{"formula": "HP-clinoenstatite MgO3Si", "case": "+1% equibiaxial strain in (100)", "xc": "mBEEF", "median ħω of optical transitions [eV]": 13.82}
{"formula": "tetragonal AgCuO4S", "sg": "I-4", "xc": "PBEsol", "median ħω of optical transitions [eV]": 7.715}
{"formula": "orthorhombic O3TiZn", "sg": "Pnma", "xc": "evGW@r2SCAN", "median ħω of optical transitions [eV]": 8.265}
{"formula": "2H-Te2W", "sg": "P63/mmc", "case": "at 4 GPa", "xc": "rev-vdW-DF2", "median ħω of optical transitions [eV]": 3.269}
{"formula": "tetragonal Br6K2Sn", "sg": "I4/m", "case": "lattice fixed to that of K2GeBr6", "xc": "r2SCAN", "median ħω of optical transitions [eV]": 8.139}
{"formula": "Cs3H2F", "sg": "Immm", "xc": "r2SCAN", "median ħω of optical transitions [eV]": 9.968, "total-energy difference E − E_Cmcm [meV per atom]": -0.96}
{"formula": "orthorhombic BeHg2Te3", "sg": "Cmc21", "xc": "HSE06+BSE", "median ħω of optical transitions [eV]": 3.023}
{"formula": "Kr", "sg": "Im-3m", "xc": "rev-vdW-DF2", "median ħω of optical transitions [eV]": 12.26, "total energy relative to the hexagonal close-packed (A3) phase [meV per atom]": 5.55}
{"formula": "monoclinic MoO6Sr3", "sg": "C2/m", "case": "at 10 GPa", "xc": "r2SCAN", "median ħω of optical transitions [eV]": 8.124}
{"formula": "rhombohedral CdO6Sc2Sn", "sg": "R3", "case": "-0.5% uniaxial strain parallel to [0001]", "xc": "r2SCAN", "median ħω of optical transitions [eV]": 8.319, "strain energy [meV per atom]": 0.218, "tension-positive uniaxial stress [GPa]": -0.869}
{"formula": "chalcopyrite BCuSe2", "case": "-4.5% equibiaxial strain in (001)", "xc": "SOGGA11", "median ħω of optical transitions [eV]": 4.353, "strain energy [meV per atom]": 30.24, "avg. in-plane stress (+ = tension) [GPa]": -6.716}
{"formula": "Ge-III", "xc": "mBJ", "median ħω of optical transitions [eV]": 2.559}
{"formula": "orthorhombic Pb4SSe2Te", "sg": "Cccm", "xc": "mBJ", "median ħω of optical transitions [eV]": 2.955}
{"formula": "cubic AlAu4Ga3Zr4", "sg": "P-43m", "case": "+3% uniaxial strain parallel to [001]", "xc": "r2SCAN", "median ħω of optical transitions [eV]": 2.632, "strain energy [meV per atom]": 5.945, "tension-positive uniaxial stress [GPa]": 3.114}
{"formula": "monoclinic InN8ScY6", "sg": "P2/m", "xc": "revTPSS", "median ħω of optical transitions [eV]": 3.978}
{"formula": "tetragonal Ba3In2O6", "sg": "I4/mmm", "case": "biaxially strained by -2.4% in the (001) plane, cell otherwise fixed", "xc": "r2SCAN", "median ħω of optical transitions [eV]": 8.601, "strain energy [meV per atom]": 18.30, "avg. in-plane stress (+ = tension) [GPa]": -7.053}
{"formula": "trigonal HgPbS", "sg": "P3m1", "xc": "r2SCAN+rVV10", "median ħω of optical transitions [eV]": 3.006}
{"formula": "cinnabar-type HgSe", "sg": "P3221", "xc": "TASK", "median ħω of optical transitions [eV]": 4.370}
{"formula": "cubic Xe", "sg": "Fm-3m", "xc": "rVV10", "median ħω of optical transitions [eV]": 9.495}
{"formula": "monoclinic Mg3O8Si2Sn", "sg": "C2/m", "xc": "BEEF-vdW", "median ħω of optical transitions [eV]": 8.430}
{"formula": "trigonal CoH6NaRb2", "sg": "P-3m1", "case": "+3.6% [0001]/[1-100] shear strain", "xc": "HSE06+BSE", "median ħω of optical transitions [eV]": 6.952}
{"formula": "orthorhombic BaO3Si", "sg": "P212121", "case": "biaxially strained by +2.4% in the (001) plane, cell otherwise fixed", "xc": "r2SCAN", "median ħω of optical transitions [eV]": 11.74, "strain energy [meV per atom]": 7.980, "avg. in-plane stress (+ = tension) [GPa]": 3.482}
{"formula": "orthorhombic BrCl3Fr3Rb", "sg": "Amm2", "xc": "r2SCAN", "median ħω of optical transitions [eV]": 10.86}
{"formula": "monoclinic Na2SeSnTe", "sg": "P21/m", "xc": "r2SCAN", "median ħω of optical transitions [eV]": 3.488}
{"formula": "tetragonal NbO4Y", "sg": "I41/a", "case": "biaxially strained by +2% in the (001) plane, cell otherwise fixed", "xc": "r2SCAN", "median ħω of optical transitions [eV]": 8.434, "strain energy [meV per atom]": 10.59, "avg. in-plane stress (+ = tension) [GPa]": 6.960}
{"formula": "rhombohedral MgS4Te2Zn5", "sg": "R3", "xc": "r2SCAN", "median ħω of optical transitions [eV]": 6.013}
{"formula": "hexagonal Ga2P2Sr", "sg": "P63/mmc", "xc": "HSE06+BSE", "median ħω of optical transitions [eV]": 3.723}
{"formula": "rocksaline MgMoN2", "xc": "r2SCAN", "median ħω of optical transitions [eV]": 4.877}
{"formula": "orthorhombic GeO8Sn3", "sg": "Immm", "xc": "PBEsol", "median ħω of optical transitions [eV]": 8.318}
{"formula": "ScAl3N4", "sg": "Amm2", "case": "Amm2 order", "xc": "M06-HF", "median ħω of optical transitions [eV]": 14.66}
{"formula": "tetragonal GeO4Ti", "sg": "I-4m2", "xc": "PBEsol", "median ħω of optical transitions [eV]": 6.787, "total energy with respect to the C2/m configuration with 25% unlike-atom pairs [meV per atom]": 1.713}
{"formula": "tetragonal AgH4NSe4W", "sg": "I-4", "xc": "TASK", "median ħω of optical transitions [eV]": 4.738}